Q: What does r2SCAN give for La2Se3 [R-3c]?
A: The formation energy is -2.3 eV/atom.
Measurements on La2Se3 (cubic, I-43d) find a formation enthalpy of -933 kJ/mol (298 K).

Task: estimate the HSE06 result for Pt3Ag2 [P-3m1].
Answer: formation energy 0.0 eV/atom

Task: estimate the PBEsol result for Ti4IrZn3 [P4/mmm].
Answer: formation energy -0.4 eV/atom

Task: estimate the SevenNet-0 (machine-learned potential) result for Au2AgIn [C2/m].
Answer: formation energy -0.1 eV/atom

Q: What does r2SCAN give for IrRhAl4 [C2/m]?
A: The formation energy is -0.8 eV/atom.

Q: What does r2SCAN+SOC give for TiNbCN [Pmm2]?
A: The formation energy is -0.8 eV/atom.

Task: estimate the HSE06 result for TiPtGe [P-6m2].
Answer: formation energy -0.9 eV/atom

Task: estimate the LDA result for Sc2TiNb3Mo3Ga3 [Cmm2] (remark: doubtful: it includes the strain energy of another functional's geometry).
Answer: formation energy -0.3 eV/atom

Task: estimate the WC result for Rb2TaF4 [Fmmm] (remark: doubtful: it includes the strain energy of another functional's geometry).
Answer: formation energy -2.3 eV/atom

Task: estimate the LDA result for SrSnF6 [R-3].
Answer: formation energy -3.4 eV/atom

Task: estimate the r2SCAN result for AgSc4AlSe8 [P-42m].
Answer: formation energy -1.4 eV/atom

Task: estimate the WC result for YInTe2 [R-3m].
Answer: formation energy -1.0 eV/atom

Task: estimate the PBEsol result for InGaSb2 [Pmc2_1].
Answer: formation energy -0.1 eV/atom

Task: estimate the LDA result for In7PSb6 [I-4m2].
Answer: formation energy -0.1 eV/atom

Task: estimate the RPA@r2SCAN result for NbRh2Pd [P4/mmm].
Answer: formation energy -0.5 eV/atom

Task: estimate the PET-OMAD-S (machine-learned potential) result for Ta4Ru3Al [P4/mmm].
Answer: formation energy -0.3 eV/atom